Calculated properties

Within r2SCAN meta-GGA, the (310) surface of Sc3SnB (space group Pm-3m) is found to have a surface energy γ of 1.69 J/m2.
Within DFT (PBEsol), CaTi₂Ge₂O₉ (space group R3̄c) is found to have a magnetic moment of 0.00 μ_B/atom.
ordered BiTe₀.₅Se₀.₅ (space group R3̄m) was studied in r2SCAN+rVV10, where its magnetic moment equals 0.00 μ_B/atom.
chalcopyrite BeCN₂ was studied in r2SCAN+rVV10, where its rigidity modulus equals 309 GPa and its tensile modulus equals 709 GPa.
A (101)-oriented surface of Fe₂Co (space group I4/mmm) was studied in r2SCAN meta-GGA, where its work function Φ equals 3.99 eV.
A (111)-oriented surface of RhPdP (space group F4̄3m) was studied in DFT (PBEsol), where its surface energy γ equals 1.20 J/m2.
Within HSE06 hybrid DFT, ZnAlAsS (space group R3m) is found to have a calculated electronic band gap of 2.22 eV.
In8As2Se9 (space group P3) was studied in r2SCAN, of the electrons alone, at long wavelengths, where its index of refraction (n) equals 2.623 and its birefringence equals 0.045.
As measured, ZnS (F-43m) has a density of 4.102 g/cm³ (zincblende, 298 K, given as specific gravity) and a cohesive energy of 3.17 eV per atom (β, 298 K). Within r2SCAN+rVV10, zinc-blende ZnS is found to have a density of 4.18 g/cc, an E_hull (compound itself excluded from the hull) of -571 meV per atom and a crystal binding energy relative to isolated atoms of 3.35 eV atom⁻¹.
Within r2SCAN+rVV10, BiHg₂TaF₆ (space group C2/m) is found to have a largest atomic magnetic moment of 0.42 μ_B, a volume magnetization μ_0M of 0.03 T, an abs(P(E_F)) of 8 % and an energy of the lowest non-ferromagnetic order relative to the ferromagnetic state of 7 meV per magnetic atom.
Within r2SCAN meta-GGA, TiNbC₂ (space group R3̄m) is found to have a magnetic moment of 0.00 μ_B/atom.
Within r2SCAN+rVV10, LiGe₂Br₅ (space group C2/m) is found to have a ΔE_f of -0.84 eV atom⁻¹.